Simulation summary

| crystal | symmetry | system | functional | result |
|---|---|---|---|---|
| LiNiF4 | C2/m | - | a learned potential, on slabs that it relaxed and DFT didn't | mean surface energy of the equilibrium shape, from slabs that a learned potential relaxed and DFT didn't 0.39 J/m²; share of the equilibrium shape on its main form of face, from slabs that a learned potential relaxed and DFT didn't 50 %; flatness of the equilibrium shape, from slabs that a learned potential relaxed and DFT didn't 2.54; elongation of the equilibrium shape, from slabs that a learned potential relaxed and DFT didn't 1.14; sphericity of the equilibrium shape, from slabs that a learned potential relaxed and DFT didn't 0.78 |
| gadolinium platinum phosphide (GdPtP) | P-6m2 | face: (0 0 1) | a learned potential, on slabs that it relaxed and DFT didn't | mean surface energy of the equilibrium shape, from slabs that a learned potential relaxed and DFT didn't 1.54 J/m²; share of the equilibrium shape on its main form of face, from slabs that a learned potential relaxed and DFT didn't 70 %; flatness of the equilibrium shape, from slabs that a learned potential relaxed and DFT didn't 1.11; elongation of the equilibrium shape, from slabs that a learned potential relaxed and DFT didn't 1; sphericity of the equilibrium shape, from slabs that a learned potential relaxed and DFT didn't 0.93; share of the equilibrium shape on {001}, from slabs that a learned potential relaxed and DFT didn't 1 % |
| Ba-Ni-Sn compound BaNiSn3 | I4mm | - | a learned potential, on slabs that it relaxed and DFT didn't | mean surface energy of the equilibrium shape, from slabs that a learned potential relaxed and DFT didn't 0.86 J/m²; share of the equilibrium shape on its main form of face, from slabs that a learned potential relaxed and DFT didn't 40 %; flatness of the equilibrium shape, from slabs that a learned potential relaxed and DFT didn't 1; elongation of the equilibrium shape, from slabs that a learned potential relaxed and DFT didn't 1.06; sphericity of the equilibrium shape, from slabs that a learned potential relaxed and DFT didn't 0.96 |
| lithium copper titanium fluoride (LiCuTiF6) | P312 | - | a learned potential, on slabs that it relaxed and DFT didn't | mean surface energy of the equilibrium shape, from slabs that a learned potential relaxed and DFT didn't 0.29 J/m²; share of the equilibrium shape on its main form of face, from slabs that a learned potential relaxed and DFT didn't 49 %; flatness of the equilibrium shape, from slabs that a learned potential relaxed and DFT didn't 1.01; elongation of the equilibrium shape, from slabs that a learned potential relaxed and DFT didn't 1; sphericity of the equilibrium shape, from slabs that a learned potential relaxed and DFT didn't 0.93 |
| Hf2TlAsTe2 | P-3m1 | face: (0 0 1) | a learned potential, on slabs that it relaxed and DFT didn't | mean surface energy of the equilibrium shape, from slabs that a learned potential relaxed and DFT didn't 0.55 J/m²; share of the equilibrium shape on its main form of face, from slabs that a learned potential relaxed and DFT didn't 34 %; flatness of the equilibrium shape, from slabs that a learned potential relaxed and DFT didn't 1.67; elongation of the equilibrium shape, from slabs that a learned potential relaxed and DFT didn't 1; sphericity of the equilibrium shape, from slabs that a learned potential relaxed and DFT didn't 0.86; share of the equilibrium shape on {001}, from slabs that a learned potential relaxed and DFT didn't 34 % |
| lanthanum gallium silicide (LaGaSi) | I4_1md | - | a learned potential, on slabs that it relaxed and DFT didn't | mean surface energy of the equilibrium shape, from slabs that a learned potential relaxed and DFT didn't 1.16 J/m²; share of the equilibrium shape on its main form of face, from slabs that a learned potential relaxed and DFT didn't 54 %; flatness of the equilibrium shape, from slabs that a learned potential relaxed and DFT didn't 1; elongation of the equilibrium shape, from slabs that a learned potential relaxed and DFT didn't 1.02; sphericity of the equilibrium shape, from slabs that a learned potential relaxed and DFT didn't 0.94 |
| Gd2CI | R-3m | - | a learned potential, on slabs that it relaxed and DFT didn't | mean surface energy of the equilibrium shape, from slabs that a learned potential relaxed and DFT didn't 0.79 J/m²; share of the equilibrium shape on its main form of face, from slabs that a learned potential relaxed and DFT didn't 37 %; flatness of the equilibrium shape, from slabs that a learned potential relaxed and DFT didn't 1.86; elongation of the equilibrium shape, from slabs that a learned potential relaxed and DFT didn't 1; sphericity of the equilibrium shape, from slabs that a learned potential relaxed and DFT didn't 0.86 |
| YSF | P-3m1 | - | a learned potential, on slabs that it relaxed and DFT didn't | mean surface energy of the equilibrium shape, from slabs that a learned potential relaxed and DFT didn't 0.90 J/m²; share of the equilibrium shape on its main form of face, from slabs that a learned potential relaxed and DFT didn't 47 %; flatness of the equilibrium shape, from slabs that a learned potential relaxed and DFT didn't 1; elongation of the equilibrium shape, from slabs that a learned potential relaxed and DFT didn't 2.17; sphericity of the equilibrium shape, from slabs that a learned potential relaxed and DFT didn't 0.84 |
| ordered Cs0.5Na0.5BeP | P-3m1 | face: (0 0 1) | a learned potential, on slabs that it relaxed and DFT didn't | mean surface energy of the equilibrium shape, from slabs that a learned potential relaxed and DFT didn't 0.59 J/m²; share of the equilibrium shape on its main form of face, from slabs that a learned potential relaxed and DFT didn't 51 %; flatness of the equilibrium shape, from slabs that a learned potential relaxed and DFT didn't 1.21; elongation of the equilibrium shape, from slabs that a learned potential relaxed and DFT didn't 1; sphericity of the equilibrium shape, from slabs that a learned potential relaxed and DFT didn't 0.93; share of the equilibrium shape on {001}, from slabs that a learned potential relaxed and DFT didn't 25 % |
| CuMgF4 | Cmmm | - | a learned potential, on slabs that it relaxed and DFT didn't | mean surface energy of the equilibrium shape, from slabs that a learned potential relaxed and DFT didn't 0.51 J/m²; share of the equilibrium shape on its main form of face, from slabs that a learned potential relaxed and DFT didn't 50 %; flatness of the equilibrium shape, from slabs that a learned potential relaxed and DFT didn't 1.02; elongation of the equilibrium shape, from slabs that a learned potential relaxed and DFT didn't 1.21; sphericity of the equilibrium shape, from slabs that a learned potential relaxed and DFT didn't 0.92 |
| CuEuSeF | P4/nmm | - | a learned potential, on slabs that it relaxed and DFT didn't | mean surface energy of the equilibrium shape, from slabs that a learned potential relaxed and DFT didn't 0.63 J/m²; share of the equilibrium shape on its main form of face, from slabs that a learned potential relaxed and DFT didn't 86 %; flatness of the equilibrium shape, from slabs that a learned potential relaxed and DFT didn't 1.2; elongation of the equilibrium shape, from slabs that a learned potential relaxed and DFT didn't 1; sphericity of the equilibrium shape, from slabs that a learned potential relaxed and DFT didn't 0.88 |
| Gd3O4Br | R-3m | - | a learned potential, on slabs that it relaxed and DFT didn't | mean surface energy of the equilibrium shape, from slabs that a learned potential relaxed and DFT didn't 0.78 J/m²; share of the equilibrium shape on its main form of face, from slabs that a learned potential relaxed and DFT didn't 49 %; flatness of the equilibrium shape, from slabs that a learned potential relaxed and DFT didn't 1.49; elongation of the equilibrium shape, from slabs that a learned potential relaxed and DFT didn't 1; sphericity of the equilibrium shape, from slabs that a learned potential relaxed and DFT didn't 0.87 |
| Li5Cr3O7 | P21/m | - | a learned potential, on slabs that it relaxed and DFT didn't | mean surface energy of the equilibrium shape, from slabs that a learned potential relaxed and DFT didn't 0.81 J/m²; share of the equilibrium shape on its main form of face, from slabs that a learned potential relaxed and DFT didn't 54 %; flatness of the equilibrium shape, from slabs that a learned potential relaxed and DFT didn't 2.8; elongation of the equilibrium shape, from slabs that a learned potential relaxed and DFT didn't 1.02; sphericity of the equilibrium shape, from slabs that a learned potential relaxed and DFT didn't 0.72 |
| calcium magnesium fluoride (CaMgF4) | I4_1/a | - | a learned potential, on slabs that it relaxed and DFT didn't | mean surface energy of the equilibrium shape, from slabs that a learned potential relaxed and DFT didn't 0.68 J/m²; share of the equilibrium shape on its main form of face, from slabs that a learned potential relaxed and DFT didn't 45 %; flatness of the equilibrium shape, from slabs that a learned potential relaxed and DFT didn't 1.07; elongation of the equilibrium shape, from slabs that a learned potential relaxed and DFT didn't 1; sphericity of the equilibrium shape, from slabs that a learned potential relaxed and DFT didn't 0.95 |
| trigonal SmF3 | - | - | a learned potential, on slabs that it relaxed and DFT didn't | mean surface energy of the equilibrium shape, from slabs that a learned potential relaxed and DFT didn't 0.76 J/m²; share of the equilibrium shape on its main form of face, from slabs that a learned potential relaxed and DFT didn't 50 %; flatness of the equilibrium shape, from slabs that a learned potential relaxed and DFT didn't 1.02; elongation of the equilibrium shape, from slabs that a learned potential relaxed and DFT didn't 1; sphericity of the equilibrium shape, from slabs that a learned potential relaxed and DFT didn't 0.90 |
| Eu2TeF2 | I4/mmm | - | a learned potential, on slabs that it relaxed and DFT didn't | mean surface energy of the equilibrium shape, from slabs that a learned potential relaxed and DFT didn't 0.59 J/m²; share of the equilibrium shape on its main form of face, from slabs that a learned potential relaxed and DFT didn't 69 %; flatness of the equilibrium shape, from slabs that a learned potential relaxed and DFT didn't 1.15; elongation of the equilibrium shape, from slabs that a learned potential relaxed and DFT didn't 1; sphericity of the equilibrium shape, from slabs that a learned potential relaxed and DFT didn't 0.91 |
| EuAlF5 | C2/m | - | a learned potential, on slabs that it relaxed and DFT didn't | mean surface energy of the equilibrium shape, from slabs that a learned potential relaxed and DFT didn't 0.47 J/m²; share of the equilibrium shape on its main form of face, from slabs that a learned potential relaxed and DFT didn't 31 %; flatness of the equilibrium shape, from slabs that a learned potential relaxed and DFT didn't 1.3; elongation of the equilibrium shape, from slabs that a learned potential relaxed and DFT didn't 1.38; sphericity of the equilibrium shape, from slabs that a learned potential relaxed and DFT didn't 0.88 |
| ScTiSb | Cmcm | - | a learned potential, on slabs that it relaxed and DFT didn't | mean surface energy of the equilibrium shape, from slabs that a learned potential relaxed and DFT didn't 1.10 J/m²; share of the equilibrium shape on its main form of face, from slabs that a learned potential relaxed and DFT didn't 43 %; flatness of the equilibrium shape, from slabs that a learned potential relaxed and DFT didn't 1.73; elongation of the equilibrium shape, from slabs that a learned potential relaxed and DFT didn't 1; sphericity of the equilibrium shape, from slabs that a learned potential relaxed and DFT didn't 0.85 |
| samarium oxide (Sm2O3) | R-3c | - | a learned potential, on slabs that it relaxed and DFT didn't | mean surface energy of the equilibrium shape, from slabs that a learned potential relaxed and DFT didn't 1.18 J/m²; share of the equilibrium shape on its main form of face, from slabs that a learned potential relaxed and DFT didn't 58 %; flatness of the equilibrium shape, from slabs that a learned potential relaxed and DFT didn't 1; elongation of the equilibrium shape, from slabs that a learned potential relaxed and DFT didn't 1.08; sphericity of the equilibrium shape, from slabs that a learned potential relaxed and DFT didn't 0.93 |
| CrB-type GaLa | Cmcm | - | a learned potential, on slabs that it relaxed and DFT didn't | mean surface energy of the equilibrium shape, from slabs that a learned potential relaxed and DFT didn't 0.95 J/m²; share of the equilibrium shape on its main form of face, from slabs that a learned potential relaxed and DFT didn't 43 %; flatness of the equilibrium shape, from slabs that a learned potential relaxed and DFT didn't 1.31; elongation of the equilibrium shape, from slabs that a learned potential relaxed and DFT didn't 1.06; sphericity of the equilibrium shape, from slabs that a learned potential relaxed and DFT didn't 0.89 |
| VAlB | Cmcm | face: (0 1 0) | a learned potential, on slabs that it relaxed and DFT didn't | mean surface energy of the equilibrium shape, from slabs that a learned potential relaxed and DFT didn't 2.30 J/m²; share of the equilibrium shape on its main form of face, from slabs that a learned potential relaxed and DFT didn't 32 %; flatness of the equilibrium shape, from slabs that a learned potential relaxed and DFT didn't 1.62; elongation of the equilibrium shape, from slabs that a learned potential relaxed and DFT didn't 1.02; sphericity of the equilibrium shape, from slabs that a learned potential relaxed and DFT didn't 0.90; share of the equilibrium shape on {010}, from slabs that a learned potential relaxed and DFT didn't 32 % |
| La-Ga-Al compound LaGaAl | P-6m2 | - | a learned potential, on slabs that it relaxed and DFT didn't | mean surface energy of the equilibrium shape, from slabs that a learned potential relaxed and DFT didn't 1.23 J/m²; share of the equilibrium shape on its main form of face, from slabs that a learned potential relaxed and DFT didn't 85 %; flatness of the equilibrium shape, from slabs that a learned potential relaxed and DFT didn't 1.11; elongation of the equilibrium shape, from slabs that a learned potential relaxed and DFT didn't 1; sphericity of the equilibrium shape, from slabs that a learned potential relaxed and DFT didn't 0.92 |